First-principles data

FeKO6Cl in P312, No. 149, at 5 GPa / MS2 / net spin moment 0.22 Bohr magnetons per atom
Mo4Rh3Ni3 in P3m1 / optPBE-vdW / net spin moment 0.05 Bohr magnetons per atom
Cu3Ni2 in Immm, No. 71, (100) biaxial strain, ε_∥ = +2%, ε_⊥ = 0 / SCAN+rVV10 / net spin moment 0.19 Bohr magnetons per atom
Mn4CaBaAs4 in Pm, No. 6, (001) biaxial strain, ε_∥ = +2%, ε_⊥ = 0 / r²SCAN / net spin moment 0.00 Bohr magnetons per atom
Au3Cu5Co2Fe2 in Cm, No. 8, -1% (001) biaxial strain / HSE12s / net spin moment 0.94 Bohr magnetons per atom
Al2Fe5V in R-3m, No. 166 / GGA-PBEsol (remark: doubtful: a reported test of magnetic order or of stability may not show what is said of it) / net spin moment 0.39 Bohr magnetons per atom
AuRuMn2Sb2 in P-4m2, No. 115, under uniaxial strain of +3% in the [110] direction, other dimensions fixed / GGA-PBEsol / net spin moment 1.20 Bohr magnetons per atom
TaFeBa2O6 in P4/mmm, No. 123, (001) biaxial strain, ε_∥ = +1.6%, ε_⊥ = 0 / r²SCAN+rVV10 (remark: not the ground state) / net spin moment 0.49 Bohr magnetons per atom